First-principles data

TaS2H (R3m, #160), 2D slab, 1 layer
functional: HSE06+D3
computed VBM–CBM gap: 3.35 eV

V5O12 (P1, #1), neutral vanadium vacancy (Vac_V) (site 4 of 5), 34-atom cell
functional: r²SCAN0
remark: doubtful: the cell, or its vacuum, may be too small for this result
computed max. energy gap near EF: 3.987 eV
computed highest occupied to lowest unoccupied eigenvalue gap: 3.987 eV
net spin magnetization integrated over the cell: 3 μ_B
maximum atom-resolved spin moment: 1.913 μ_B

Mg4Au3Ga (P4/mmm)
functional: r2SCAN
density of states within about 0.2 eV of the Fermi energy: 0.269 states/eV per atom

ordered ZrTa0.5Nb0.5Te4 (P-3m1, #164), selenium-on-tellurium substitution (SeTe) (site 1 of 4), 1 in 24
functional: TASK
density of states within about 0.4 eV of the Fermi energy: 0.412 states/eV per atom

BaPtAuBi2(100) slab (P21/m, #11), 10.0 Å film
functional: BLYP
density of states within about 0.2 eV of the Fermi energy: 0.450 states/eV per atom

InGa6P5As2 (R3m, #160), neutral phosphorus vacancy (VP) (site 1 of 5), 42-atom cell, from the pure elements
functional: PET-OMat-S (machine-learned potential)
ΔEf: 3.17 eV

LiBa2CuP2 (P-6m2), (11-20) surface, 8.6 Å film
functional: PBEsol
computed direct band gap: 0.823 eV

Ti3Mn8Ga (P3m1), Mg substituting for Ti (next to 12 Mn and 4 Ti), 1 in 9
functional: PBEsol
substitution energy: 1.49 eV

Mg3RhAg2 (P4/mmm, #123), gold-on-magnesium substitution (AuMg) (13-fold site), 1 in 12
functional: PET-OMat-S (machine-learned potential)
substitution energy: 0.68 eV

ε-Ti2N (P42/mnm), (110) surface, 6.9 Å film
functional: BEEF-vdW
remark: doubtful: it includes the strain energy of another functional's geometry
surface energy: 2.47 J/m2

Zr2Pt3Se10 (P-3m1, #164), neutral zirconium vacancy (VZr), 45-atom cell
functional: r²SCAN+D3(BJ)
mean outward relaxation of the nearest neighbours around the defect: -0.036 Å
greatest distance moved by any host atom: 0.406 Å

Sc2Rh4ZnGa (P4/mmm, #123)
functional: r2SCAN
density of states within about 0.4 eV of the Fermi energy: 0.313 states/eV per atom

Zr3Ti3Sn2Si (P-62m, #189), manganese-on-zirconium substitution (MnZr), 1 in 9
functional: PBEsol
density of states within about 0.4 eV of the Fermi energy: 0.676 states/eV per atom
spin polarisation in the vicinity of the Fermi level: 7.59 %
net spin magnetization integrated over the cell: 2.054 μ_B
maximum atom-resolved spin moment: 3.003 μ_B

Mg3Sc3Pd2Au(10-10) slab (P-62m, #189), 18.7 Å film
functional: r2SCAN
computed VBM–CBM gap: 0.00 eV

CaYPd4Al2 (P-6m2)
functional: PBEsol
bulk elastic modulus: 86 GPa

NaIn3 (Pm-3m, #221)
functional: BEEF-vdW
remark: doubtful
density of states within about 0.4 eV of the Fermi energy: 0.404 states/eV per atom

ordered Hf0.5Zr0.5TaSe4 (C2/m, #12), 2D slab, 1 layer
functional: rVV10
WF: 5.03 eV

CsKNaP (P-3m1, #164)
functional: PBEsol
volume per atom: 33.9 Å3/atom

BaIrO5 (P-1, #2), nickel-on-iridium substitution (NiIr), 1 in 4
functional: HSE06
net spin magnetization integrated over the cell: 3 μ_B
maximum atom-resolved spin moment: 0.879 μ_B

InBi4Se7 (P-3m1, #164), neutral selenium vacancy (VSe) (site 2 of 4), 36-atom cell
functional: HSE06+D3(BJ)
density of states within about 0.4 eV of the Fermi energy: 0.153 states/eV per atom

WCl4 (C2/m, #12), neutral chlorine vacancy (VCl) (site 2 of 3), 40-atom cell, Cl-rich
functional: PET-OMat-S (machine-learned potential)
remark: doubtful: it includes the strain energy of another functional's geometry
ΔEf: 2.75 eV

HfTaS2Te2 (P3m1, #156), neutral sulfur vacancy (VS) (next to 3 Ta), 24-atom cell
functional: rMS-RPBEl
density of states within about 0.4 eV of the Fermi energy: 0.360 states/eV per atom

RuH(110) slab (Fm-3m, #225), 7.0 Å film
functional: OFR2
remark: doubtful: it includes the strain energy of another functional's geometry
surface energy: 2.50 J/m2

Zr3TiS8, sheet
functional: r2SCAN
ionization energy: 6.66 eV